Relaxed structures from a DFT study of Si substituting for Al at the metastable form of the coincidence interface of Al-terminated θ-CuAl2(001) with N-terminated WC-type TaN(0001)

They can include metastable forms and reference structures, such as a clean host or a free molecule. Learned potentials proposed many of the starting structures, and made any amorphous part.

A slab (Al70Cu35N60Ta45), relaxed in r2SCAN with the first 48 atoms held:
210
Lattice="6.0007 6.0007 0 -12.0015 6.0007 0 0 0 35.68" pbc="T T F"
Ta 0.406 1.334 13.439
Ta 2.379 3.336 13.401
Ta -6.038 5.78 13.444
Ta -8.828 6.54 13.379
Ta -4.007 7.711 13.428
Ta -4.772 10.523 13.443
Ta -2.414 2.139 13.466
Ta -5.202 2.934 13.484
Ta -0.398 4.147 13.478
Ta -3.206 4.921 13.535
Ta 4.409 5.306 13.467
Ta 1.585 6.112 13.48
Ta -1.187 6.921 13.515
Ta -6.847 8.548 13.485
Ta -2.041 9.744 13.464
N 0.813 2.938 14.83
N -1.954 3.702 14.824
N -4.922 4.561 14.791
N -7.68 5.395 14.809
N 0.007 5.747 14.82
N -10.389 6.131 14.807
N -2.795 6.582 14.825
N -5.625 7.399 14.766
N 2.019 7.687 14.844
N -8.499 8.133 14.788
N -3.623 9.255 14.849
N -1.195 0.928 14.883
N 2.797 4.888 14.87
N -6.329 10.164 14.871
N -0.79 8.56 15.039
Al -6.528 4.344 15.823
Al -5.279 8.895 15.844
Al -0.747 2.615 15.869
Al 3.145 6.457 15.865
Al -8.827 6.557 15.943
Al -2.45 8.074 15.897
Al -5.905 11.74 15.856
Al 2.391 3.307 15.981
Cu -4.434 6.116 15.994
Al 0.831 8.003 16.276
Cu -2.296 4.646 16.617
Al 0.194 5.395 16.667
Al -6.345 6.666 17.546
Al -4.558 4.31 17.619
Cu -1.106 0.701 17.705
Cu -2.805 2.608 17.842
Cu -3.472 9.281 17.811
Cu -8.476 8.254 17.87
N -1.285 1.008 6.515
N 0.716 3.008 6.51
N -2.081 3.806 6.535
N -4.876 4.603 6.535
N 2.718 5.011 6.513
N -7.678 5.402 6.508
N -0.08 5.806 6.534
N -10.484 6.207 6.499
N -2.877 6.602 6.536
N -5.68 7.405 6.512
N 1.92 7.806 6.534
N -8.482 8.209 6.498
N -0.877 8.601 6.533
N -3.679 9.405 6.512
N -6.485 10.209 6.506
Ta 0.368 1.355 7.564
Ta -2.43 2.154 7.592
Ta -5.227 2.952 7.6
Ta 2.369 3.357 7.561
Ta -0.429 4.154 7.589
Ta -3.226 4.952 7.605
Ta 4.369 5.357 7.573
Ta -6.029 5.753 7.578
Ta 1.571 6.155 7.591
Ta -8.831 6.556 7.553
Ta -1.226 6.951 7.603
Ta -4.029 7.754 7.578
Ta -6.83 8.556 7.566
Ta -2.028 9.753 7.578
Ta -4.831 10.555 7.564
N -1.212 0.933 9.141
N 0.786 2.936 9.135
N 2.791 4.938 9.14
N -7.603 5.325 9.136
N -10.412 6.129 9.124
N -5.606 7.33 9.14
N -8.407 8.135 9.125
N -3.603 9.326 9.14
N -6.408 10.132 9.134
N -2.01 3.734 9.162
N -4.803 4.528 9.163
N -0.008 5.734 9.162
N -2.801 6.525 9.165
N 1.991 7.733 9.161
N -0.803 8.526 9.162
Ta 0.388 1.331 10.542
Ta 2.391 3.334 10.535
Ta -8.81 6.53 10.525
Ta -6.809 8.534 10.547
Ta -4.809 10.529 10.542
Ta -2.409 2.132 10.571
Ta -5.207 2.931 10.581
Ta -0.41 4.133 10.568
Ta -3.208 4.929 10.588
Ta 4.394 5.333 10.554
Ta -6.007 5.731 10.555
Ta 1.593 6.134 10.57
Ta -1.205 6.93 10.585
Ta -4.005 7.725 10.554
Ta -2.004 9.727 10.557
N -1.211 0.93 11.993
N 0.785 2.931 11.978
N -2.016 3.737 12.025
N -4.814 4.538 12.026
N 2.799 4.939 11.992
N -7.615 5.332 11.98
N -0.01 5.741 12.019
N -10.423 6.135 11.968
N -2.799 6.519 12.026
N -5.626 7.349 11.982
N 1.987 7.739 12.019
N -8.414 8.142 11.964
N -0.809 8.538 12.023
N -3.607 9.33 11.986
N -6.409 10.135 11.997
Cu 1.282 1.313 17.715
Cu 2.143 6.442 18.11
Cu -0.419 3.433 18.151
Cu -6.974 3.91 18.21
Cu -3.831 6.734 18.24
Cu -6.107 9.15 18.202
Al -8.828 5.566 18.497
Al 3.849 4.655 18.94
Al -2.373 4.794 19.212
Al -1.726 7.699 19.205
Al -5.538 11.473 19.35
Al 0.256 5.696 19.528
Al 1.695 3.006 19.599
Al -1.603 1.507 19.805
Al -4.398 2.56 19.756
Al -5.603 5.473 19.81
Al -7.33 7.496 19.902
Al -4.409 8.631 19.929
Cu -9.606 6.673 20.519
Cu -0.585 3.607 20.588
Cu -6.544 3.369 20.677
Cu 2.384 6.338 20.657
Cu -3.537 6.449 20.718
Cu -6.527 9.589 20.767
Al 0.374 1.475 21.737
Al -7.61 5.46 21.778
Al 4.421 5.516 21.898
Al -1.533 5.574 21.884
Al -2.563 8.518 21.929
Al -4.475 10.499 21.906
Al -2.712 2.516 21.977
Al -4.522 4.403 22.007
Al 1.424 4.462 22.003
Al -5.676 7.422 22.049
Al 0.391 7.418 22.005
Al -8.636 8.602 22.03
Cu -0.651 3.53 22.978
Cu -6.579 3.513 23.136
Cu -9.541 6.485 23.091
Cu -3.565 6.497 23.124
Cu 2.406 6.428 23.22
Cu -6.604 9.55 23.324
Al -5.692 11.729 23.986
Al 1.27 2.428 24.07
Al -1.591 1.589 24.183
Al -8.564 4.495 24.197
Al -2.637 4.464 24.213
Al -4.496 8.56 24.201
Al -4.614 2.545 24.335
Al 0.283 5.538 24.294
Al -5.597 5.567 24.32
Al -1.575 7.519 24.323
Al 3.207 4.257 24.376
Al -7.566 7.474 24.386
Cu -0.574 3.511 25.456
Cu -6.624 3.498 25.646
Cu -3.55 6.543 25.585
Al 2.505 6.471 25.742
Al -9.744 6.346 25.875
Al -6.448 10.084 25.931
Cu -0.1 0.983 26.113
Cu -2.857 2.843 26.146
Cu -5.685 7.681 26.308
Cu 1.666 2.827 26.398
Al -7.26 5.682 26.543
Al -3.301 9.255 26.478
Al -4.666 4.59 26.808
Al -1.929 5.1 26.907
Cu 0.64 5.188 26.865
Cu -1.552 7.529 26.89
Cu 3.277 4.571 26.964
Cu 0.94 7.911 27.038
Al -8.092 8.225 27.281
Al -0.734 2.828 27.854
Al -3.777 6.991 28.081
Al 5.098 5.648 28.198
Al -6.855 3.454 28.308
Al -10.725 7.158 28.448
Al -5.341 9.383 28.365
Al -9.058 5.124 28.475
Al -3.298 2.948 28.642
Al 2.4 6.285 28.566
Al 1.646 3.761 28.805
Al -0.335 6.452 28.827
Al -6.468 6.962 28.872
Al -4.978 4.97 29.596
Al -2.406 5.236 29.718

A slab (Al69Cu35N60SiTa45), relaxed in r2SCAN with the first 48 atoms held:
210
Lattice="6.0007 6.0007 0 -12.0015 6.0007 0 0 0 35.68" pbc="T T F"
Ta 0.406 1.334 13.439
Ta 2.379 3.336 13.401
Ta -6.038 5.78 13.444
Ta -8.828 6.54 13.379
Ta -4.007 7.711 13.428
Ta -4.772 10.523 13.443
Ta -2.414 2.139 13.466
Ta -5.202 2.934 13.484
Ta -0.398 4.147 13.478
Ta -3.206 4.921 13.535
Ta 4.409 5.306 13.467
Ta 1.585 6.112 13.48
Ta -1.187 6.921 13.515
Ta -6.847 8.548 13.485
Ta -2.041 9.744 13.464
N 0.813 2.938 14.83
N -1.954 3.702 14.824
N -4.922 4.561 14.791
N -7.68 5.395 14.809
N 0.007 5.747 14.82
N -10.389 6.131 14.807
N -2.795 6.582 14.825
N -5.625 7.399 14.766
N 2.019 7.687 14.844
N -8.499 8.133 14.788
N -3.623 9.255 14.849
N -1.195 0.928 14.883
N 2.797 4.888 14.87
N -6.329 10.164 14.871
N -0.79 8.56 15.039
Al -6.528 4.344 15.823
Al -5.279 8.895 15.844
Al -0.747 2.615 15.869
Al 3.145 6.457 15.865
Al -8.827 6.557 15.943
Al -2.45 8.074 15.897
Al -5.905 11.74 15.856
Al 2.391 3.307 15.981
Cu -4.434 6.116 15.994
Al 0.831 8.003 16.276
Cu -2.296 4.646 16.617
Al 0.194 5.395 16.667
Al -6.345 6.666 17.546
Al -4.558 4.31 17.619
Cu -1.106 0.701 17.705
Cu -2.805 2.608 17.842
Cu -3.472 9.281 17.811
Cu -8.476 8.254 17.87
N -1.286 1.008 6.515
N 0.716 3.008 6.51
N -2.081 3.806 6.535
N -4.876 4.602 6.535
N 2.718 5.011 6.513
N -7.678 5.402 6.508
N -0.08 5.806 6.534
N -10.485 6.207 6.499
N -2.877 6.602 6.536
N -5.68 7.405 6.512
N 1.92 7.806 6.533
N -8.483 8.209 6.498
N -0.877 8.601 6.533
N -3.679 9.405 6.512
N -6.485 10.209 6.506
Ta 0.368 1.355 7.565
Ta -2.43 2.154 7.592
Ta -5.227 2.952 7.6
Ta 2.369 3.357 7.561
Ta -0.429 4.154 7.589
Ta -3.226 4.952 7.605
Ta 4.369 5.357 7.573
Ta -6.029 5.753 7.578
Ta 1.571 6.155 7.591
Ta -8.831 6.556 7.553
Ta -1.226 6.951 7.602
Ta -4.029 7.754 7.579
Ta -6.83 8.556 7.566
Ta -2.028 9.753 7.578
Ta -4.832 10.555 7.564
N -1.212 0.933 9.141
N 0.786 2.936 9.135
N 2.791 4.938 9.14
N -7.603 5.324 9.136
N -10.412 6.129 9.124
N -5.606 7.33 9.14
N -8.407 8.135 9.124
N -3.603 9.326 9.14
N -6.409 10.132 9.134
N -2.01 3.733 9.162
N -4.803 4.528 9.163
N -0.008 5.734 9.161
N -2.801 6.525 9.165
N 1.991 7.733 9.161
N -0.803 8.526 9.162
Ta 0.388 1.331 10.541
Ta 2.391 3.334 10.535
Ta -8.81 6.53 10.524
Ta -6.809 8.534 10.546
Ta -4.809 10.529 10.542
Ta -2.409 2.132 10.571
Ta -5.208 2.931 10.581
Ta -0.411 4.133 10.568
Ta -3.208 4.929 10.588
Ta 4.394 5.333 10.554
Ta -6.007 5.731 10.554
Ta 1.593 6.134 10.569
Ta -1.205 6.93 10.585
Ta -4.005 7.725 10.554
Ta -2.004 9.727 10.557
N -1.21 0.93 11.994
N 0.785 2.931 11.978
N -2.016 3.737 12.025
N -4.813 4.538 12.026
N 2.799 4.939 11.992
N -7.616 5.333 11.98
N -0.01 5.74 12.019
N -10.423 6.135 11.968
N -2.799 6.518 12.026
N -5.626 7.349 11.982
N 1.987 7.739 12.019
N -8.414 8.142 11.964
N -0.809 8.538 12.023
N -3.607 9.33 11.986
N -6.409 10.135 11.997
Cu 1.282 1.334 17.728
Cu 2.147 6.435 18.113
Cu -0.415 3.423 18.174
Cu -6.987 3.918 18.192
Cu -3.825 6.717 18.236
Cu -6.099 9.152 18.199
Al -8.84 5.573 18.502
Al 3.829 4.655 18.922
Al -1.703 7.669 19.132
Al -2.363 4.786 19.224
Al -5.554 11.501 19.341
Al 1.679 2.989 19.649
Al 0.27 5.683 19.561
Al -4.389 2.511 19.749
Al -1.583 1.494 19.827
Al -5.603 5.469 19.795
Al -7.346 7.485 19.892
Al -4.397 8.625 19.912
Cu -9.63 6.655 20.544
Cu -6.545 3.332 20.62
Cu -0.603 3.601 20.639
Cu 2.392 6.337 20.705
Cu -3.528 6.443 20.716
Cu -6.528 9.596 20.686
Al -7.647 5.431 21.681
Al 0.348 1.466 21.837
Al 4.436 5.513 21.908
Al -1.55 5.561 21.947
Al -2.594 8.509 21.912
Al -4.523 10.509 21.916
Al -2.695 2.462 22.033
Al -4.476 4.36 21.951
Al 1.391 4.481 22.049
Al -5.654 7.374 22.002
Al 0.403 7.384 22.029
Al -8.715 8.615 21.983
Cu -6.584 3.46 23.038
Cu -0.649 3.519 23.05
Cu -9.614 6.498 23.126
Cu -3.6 6.492 23.142
Cu -6.614 9.475 23.139
Cu 2.403 6.402 23.324
Al -8.592 4.459 24.032
Al -5.606 5.424 24.14
Al -7.508 7.368 24.116
Al -5.753 11.558 24.122
Al 1.321 2.504 24.182
Al -2.681 4.405 24.232
Al -1.588 1.555 24.259
Al -1.654 7.521 24.3
Al -4.621 8.585 24.273
Al -4.627 2.503 24.39
Al 3.389 4.273 24.361
Al 0.245 5.559 24.372
Cu -0.563 3.53 25.543
Cu -6.696 3.567 25.55
Cu -3.769 6.635 25.64
Al -9.53 6.436 25.775
Al 2.482 6.333 25.889
Cu 0.064 1.106 26.028
Cu -2.719 2.661 26.428
Al -6.372 6.325 26.433
Al -3.103 9.539 26.398
Al -7.836 8.6 26.524
Cu 1.655 2.934 26.674
Al -4.588 4.363 26.739
Al -2.018 5.184 26.715
Cu -1.574 7.577 26.785
Cu 0.842 7.937 26.816
Cu -5.303 8.562 26.806
Al -6.302 10.832 26.87
Cu 0.468 5.32 26.995
Cu 3.225 4.663 27.599
Al -1.669 0.865 28.064
Al -0.581 3.263 28.074
Al -8.41 5.885 28.18
Al -3.685 7.09 28.187
Al -10.935 6.869 28.33
Al 1.82 6.421 28.711
Al -1.7 9.18 28.749
Si -9.02 8.54 28.82
Al -4.383 9.912 28.803
Al -0.886 6.415 28.948
Al -6.521 7.924 28.94
Al -5.824 5.365 29.001
Al -5.035 2.846 29.189
Al -3.046 4.61 29.193

A slab (Al70Cu35N60Ta45), relaxed in r2SCAN with the first 48 atoms held:
210
Lattice="6.0007 6.0007 0 -12.0015 6.0007 0 0 0 35.68" pbc="T T F"
Ta 0.406 1.334 13.439
Ta 2.379 3.336 13.401
Ta -6.038 5.78 13.444
Ta -8.828 6.54 13.379
Ta -4.007 7.711 13.428
Ta -4.772 10.523 13.443
Ta -2.414 2.139 13.466
Ta -5.202 2.934 13.484
Ta -0.398 4.147 13.478
Ta -3.206 4.921 13.535
Ta 4.409 5.306 13.467
Ta 1.585 6.112 13.48
Ta -1.187 6.921 13.515
Ta -6.847 8.548 13.485
Ta -2.041 9.744 13.464
N 0.813 2.938 14.83
N -1.954 3.702 14.824
N -4.922 4.561 14.791
N -7.68 5.395 14.809
N 0.007 5.747 14.82
N -10.389 6.131 14.807
N -2.795 6.582 14.825
N -5.625 7.399 14.766
N 2.019 7.687 14.844
N -8.499 8.133 14.788
N -3.623 9.255 14.849
N -1.195 0.928 14.883
N 2.797 4.888 14.87
N -6.329 10.164 14.871
N -0.79 8.56 15.039
Al -6.528 4.344 15.823
Al -5.279 8.895 15.844
Al -0.747 2.615 15.869
Al 3.145 6.457 15.865
Al -8.827 6.557 15.943
Al -2.45 8.074 15.897
Al -5.905 11.74 15.856
Al 2.391 3.307 15.981
Cu -4.434 6.116 15.994
Al 0.831 8.003 16.276
Cu -2.296 4.646 16.617
Al 0.194 5.395 16.667
Al -6.345 6.666 17.546
Al -4.558 4.31 17.619
Cu -1.106 0.701 17.705
Cu -2.805 2.608 17.842
Cu -3.472 9.281 17.811
Cu -8.476 8.254 17.87
N -1.286 1.008 6.515
N 0.716 3.008 6.51
N -2.082 3.806 6.535
N -4.876 4.602 6.535
N 2.718 5.011 6.513
N -7.678 5.402 6.508
N -0.08 5.806 6.534
N -10.485 6.207 6.499
N -2.877 6.602 6.536
N -5.68 7.405 6.512
N 1.92 7.806 6.533
N -8.483 8.209 6.498
N -0.877 8.601 6.533
N -3.679 9.405 6.512
N -6.485 10.209 6.506
Ta 0.368 1.355 7.565
Ta -2.43 2.154 7.592
Ta -5.227 2.952 7.6
Ta 2.369 3.357 7.561
Ta -0.429 4.154 7.589
Ta -3.226 4.952 7.605
Ta 4.369 5.357 7.573
Ta -6.029 5.753 7.578
Ta 1.571 6.155 7.591
Ta -8.831 6.555 7.553
Ta -1.226 6.951 7.602
Ta -4.029 7.754 7.578
Ta -6.83 8.556 7.566
Ta -2.028 9.753 7.578
Ta -4.832 10.555 7.564
N -1.212 0.933 9.141
N 0.786 2.936 9.135
N 2.791 4.938 9.14
N -7.603 5.324 9.136
N -10.412 6.129 9.124
N -5.606 7.33 9.14
N -8.407 8.135 9.124
N -3.603 9.326 9.14
N -6.409 10.132 9.134
N -2.01 3.733 9.162
N -4.803 4.528 9.163
N -0.008 5.734 9.161
N -2.801 6.525 9.165
N 1.991 7.733 9.161
N -0.803 8.526 9.162
Ta 0.388 1.331 10.541
Ta 2.391 3.334 10.535
Ta -8.81 6.53 10.524
Ta -6.809 8.534 10.547
Ta -4.809 10.529 10.542
Ta -2.409 2.132 10.571
Ta -5.208 2.931 10.581
Ta -0.411 4.133 10.568
Ta -3.208 4.929 10.588
Ta 4.394 5.333 10.554
Ta -6.007 5.731 10.554
Ta 1.593 6.134 10.569
Ta -1.205 6.93 10.585
Ta -4.005 7.725 10.554
Ta -2.004 9.727 10.557
N -1.21 0.93 11.994
N 0.785 2.931 11.978
N -2.016 3.737 12.025
N -4.814 4.537 12.026
N 2.799 4.939 11.992
N -7.616 5.333 11.98
N -0.01 5.74 12.019
N -10.423 6.135 11.968
N -2.799 6.518 12.026
N -5.626 7.349 11.982
N 1.987 7.739 12.019
N -8.415 8.142 11.964
N -0.809 8.538 12.023
N -3.607 9.33 11.986
N -6.409 10.135 11.997
Cu 1.284 1.332 17.733
Cu 2.145 6.438 18.112
Cu -0.419 3.427 18.17
Cu -6.985 3.907 18.191
Cu -3.83 6.723 18.239
Cu -6.101 9.15 18.2
Al -8.83 5.568 18.501
Al 3.831 4.66 18.926
Al -1.711 7.669 19.146
Al -2.369 4.793 19.222
Al -5.548 11.491 19.326
Al 1.675 3.001 19.64
Al 0.267 5.685 19.556
Al -4.397 2.517 19.746
Al -1.588 1.493 19.825
Al -5.604 5.465 19.794
Al -7.338 7.49 19.893
Al -4.4 8.634 19.916
Cu -9.633 6.668 20.521
Cu -6.553 3.334 20.624
Cu -0.611 3.604 20.63
Cu 2.388 6.342 20.702
Cu -3.537 6.449 20.722
Cu -6.531 9.603 20.694
Al -7.649 5.439 21.681
Al 0.346 1.465 21.822
Al 4.432 5.518 21.924
Al -1.558 5.566 21.944
Al -2.604 8.517 21.921
Al -4.531 10.519 21.916
Al -2.706 2.467 22.028
Al -4.492 4.37 21.955
Al 1.385 4.482 22.037
Al -5.662 7.388 22.016
Al 0.395 7.394 22.024
Al -8.712 8.624 21.976
Cu -6.597 3.468 23.045
Cu -0.66 3.515 23.035
Cu -9.609 6.508 23.101
Cu -3.606 6.501 23.149
Cu -6.626 9.489 23.161
Cu 2.396 6.416 23.308
Al -8.601 4.484 24.039
Al 1.306 2.491 24.15
Al -7.512 7.368 24.114
Al -5.714 11.555 24.143
Al -2.692 4.403 24.224
Al -5.609 5.427 24.154
Al -1.571 1.541 24.252
Al 0.235 5.551 24.345
Al -1.658 7.522 24.305
Al -4.621 8.602 24.289
Al -4.652 2.515 24.387
Al 3.344 4.278 24.361
Cu -0.57 3.522 25.529
Cu -6.72 3.577 25.56
Cu -3.787 6.63 25.644
Al 2.449 6.377 25.849
Al -9.489 6.486 25.831
Cu 0.104 1.115 26.031
Cu -2.752 2.7 26.377
Al -3.122 9.616 26.425
Al -6.415 6.309 26.458
Al -7.785 8.634 26.5
Cu 1.698 2.97 26.584
Al -4.602 4.369 26.74
Al -2.014 5.189 26.7
Cu -1.62 7.596 26.782
Cu 0.81 7.936 26.82
Cu -5.283 8.529 26.803
Cu 0.463 5.324 26.949
Al -6.217 10.832 26.913
Cu 3.27 4.698 27.456
Al -1.695 0.899 27.969
Al -0.507 3.257 28.065
Al -3.694 7.061 28.199
Al -8.42 5.854 28.265
Al -10.973 6.83 28.376
Al 1.834 6.335 28.698
Al -1.655 9.167 28.738
Al -4.38 9.853 28.849
Al -0.864 6.414 28.921
Al -9.104 8.632 28.872
Al -5.801 5.321 29.014
Al -6.499 7.892 28.956
Al -4.974 2.799 29.183
Al -3 4.568 29.172

A slab (Al69Cu35N60SiTa45), relaxed in r2SCAN with the first 48 atoms held:
210
Lattice="6.0007 6.0007 0 -12.0015 6.0007 0 0 0 35.68" pbc="T T F"
Ta 0.406 1.334 13.439
Ta 2.379 3.336 13.401
Ta -6.038 5.78 13.444
Ta -8.828 6.54 13.379
Ta -4.007 7.711 13.428
Ta -4.772 10.523 13.443
Ta -2.414 2.139 13.466
Ta -5.202 2.934 13.484
Ta -0.398 4.147 13.478
Ta -3.206 4.921 13.535
Ta 4.409 5.306 13.467
Ta 1.585 6.112 13.48
Ta -1.187 6.921 13.515
Ta -6.847 8.548 13.485
Ta -2.041 9.744 13.464
N 0.813 2.938 14.83
N -1.954 3.702 14.824
N -4.922 4.561 14.791
N -7.68 5.395 14.809
N 0.007 5.747 14.82
N -10.389 6.131 14.807
N -2.795 6.582 14.825
N -5.625 7.399 14.766
N 2.019 7.687 14.844
N -8.499 8.133 14.788
N -3.623 9.255 14.849
N -1.195 0.928 14.883
N 2.797 4.888 14.87
N -6.329 10.164 14.871
N -0.79 8.56 15.039
Al -6.528 4.344 15.823
Al -5.279 8.895 15.844
Al -0.747 2.615 15.869
Al 3.145 6.457 15.865
Al -8.827 6.557 15.943
Al -2.45 8.074 15.897
Al -5.905 11.74 15.856
Al 2.391 3.307 15.981
Cu -4.434 6.116 15.994
Al 0.831 8.003 16.276
Cu -2.296 4.646 16.617
Al 0.194 5.395 16.667
Al -6.345 6.666 17.546
Al -4.558 4.31 17.619
Cu -1.106 0.701 17.705
Cu -2.805 2.608 17.842
Cu -3.472 9.281 17.811
Cu -8.476 8.254 17.87
N -1.285 1.008 6.515
N 0.716 3.008 6.51
N -2.081 3.806 6.535
N -4.876 4.602 6.535
N 2.718 5.01 6.513
N -7.678 5.402 6.508
N -0.08 5.806 6.534
N -10.485 6.207 6.499
N -2.877 6.602 6.536
N -5.68 7.405 6.513
N 1.92 7.806 6.534
N -8.482 8.209 6.498
N -0.876 8.601 6.533
N -3.679 9.405 6.512
N -6.485 10.209 6.506
Ta 0.368 1.355 7.565
Ta -2.43 2.154 7.592
Ta -5.227 2.951 7.6
Ta 2.369 3.357 7.561
Ta -0.429 4.154 7.59
Ta -3.226 4.951 7.605
Ta 4.369 5.357 7.573
Ta -6.029 5.753 7.578
Ta 1.572 6.155 7.591
Ta -8.831 6.555 7.553
Ta -1.226 6.951 7.603
Ta -4.029 7.754 7.579
Ta -6.83 8.556 7.566
Ta -2.028 9.753 7.578
Ta -4.831 10.555 7.564
N -1.212 0.933 9.141
N 0.786 2.935 9.135
N 2.791 4.938 9.14
N -7.603 5.324 9.136
N -10.412 6.129 9.124
N -5.606 7.33 9.14
N -8.407 8.135 9.125
N -3.603 9.326 9.14
N -6.409 10.132 9.134
N -2.01 3.733 9.162
N -4.803 4.528 9.163
N -0.008 5.734 9.161
N -2.801 6.525 9.165
N 1.991 7.733 9.161
N -0.803 8.526 9.162
Ta 0.388 1.331 10.542
Ta 2.391 3.334 10.535
Ta -8.81 6.53 10.525
Ta -6.809 8.534 10.547
Ta -4.809 10.529 10.542
Ta -2.409 2.132 10.571
Ta -5.208 2.931 10.581
Ta -0.411 4.133 10.568
Ta -3.208 4.929 10.588
Ta 4.394 5.333 10.554
Ta -6.007 5.731 10.555
Ta 1.593 6.134 10.569
Ta -1.205 6.93 10.585
Ta -4.005 7.725 10.554
Ta -2.004 9.727 10.557
N -1.21 0.93 11.994
N 0.785 2.931 11.978
N -2.016 3.737 12.025
N -4.814 4.537 12.026
N 2.799 4.939 11.992
N -7.615 5.332 11.98
N -0.01 5.74 12.019
N -10.423 6.135 11.968
N -2.799 6.519 12.026
N -5.626 7.348 11.982
N 1.987 7.739 12.019
N -8.414 8.142 11.964
N -0.809 8.538 12.023
N -3.607 9.33 11.986
N -6.409 10.135 11.997
Cu 1.28 1.343 17.74
Cu 2.123 6.446 18.104
Cu -0.436 3.435 18.172
Cu -6.97 3.892 18.213
Cu -3.826 6.727 18.235
Cu -6.113 9.145 18.18
Al -8.81 5.57 18.49
Al 3.839 4.669 18.885
Al -2.382 4.786 19.222
Al -1.728 7.687 19.223
Al -5.523 11.46 19.275
Al 0.234 5.692 19.534
Al 1.681 3.048 19.612
Al -4.427 2.555 19.737
Al -1.572 1.502 19.821
Al -5.605 5.471 19.806
Al -7.331 7.493 19.895
Al -4.426 8.617 19.907
Cu -9.638 6.697 20.491
Cu -0.604 3.611 20.643
Cu 2.366 6.346 20.643
Cu -6.558 3.386 20.675
Cu -3.541 6.447 20.716
Cu -6.541 9.621 20.674
Al 0.377 1.522 21.835
Al -7.659 5.478 21.752
Al 4.444 5.547 21.89
Al -1.563 5.561 21.934
Al -2.608 8.554 21.898
Al -4.507 10.537 21.86
Al -2.719 2.549 21.965
Al -4.538 4.416 22.032
Al 1.411 4.465 22.038
Al -5.665 7.4 22.015
Al 0.352 7.437 21.988
Al -8.663 8.65 21.986
Cu -9.602 6.539 23.036
Cu -6.627 3.545 23.116
Cu -0.626 3.527 23.061
Cu -3.6 6.494 23.134
Cu 2.354 6.457 23.163
Cu -6.538 9.529 23.154
Al -1.599 1.552 24.107
Al -7.538 7.393 24.147
Al -5.655 11.677 24.077
Al -8.676 4.557 24.161
Al -1.654 7.549 24.207
Al -4.58 8.527 24.235
Al 1.421 2.471 24.299
Al -4.623 2.565 24.321
Al 3.469 4.366 24.29
Al -2.653 4.486 24.311
Al 0.231 5.549 24.283
Al -5.597 5.51 24.382
Cu -0.605 3.482 25.518
Cu -6.674 3.478 25.595
Al 2.41 6.428 25.68
Cu -3.607 6.577 25.661
Cu 5.016 6.386 26.119
Al -6.114 9.921 26.139
Cu -2.81 2.711 26.162
Cu -5.956 7.342 26.286
Al -3.115 9.118 26.364
Al -10.501 6.412 26.544
Al -8.375 8.163 26.523
Al -7.705 5.516 26.61
Cu -1.393 7.277 26.632
Cu 1.398 3.067 26.805
Cu 3.462 4.576 26.802
Cu 0.398 5.431 26.796
Al -4.78 4.596 26.89
Cu 0.952 7.969 27.03
Al -2.081 4.928 27.052
Al -0.817 2.213 27.879
Al -4.042 7.378 28.132
Al -0.874 9.236 28.241
Al 2.243 6.118 28.445
Al -4.335 10.31 28.44
Al 5.1 5.432 28.492
Al -6.502 8.568 28.614
Al -3.382 2.815 28.689
Al 2.916 3.328 28.931
Si 0.515 4.133 28.921
Al -0.789 6.427 28.93
Al -8.8 6.576 28.886
Al -6.191 5.8 28.958
Al -3.355 5.256 29.485
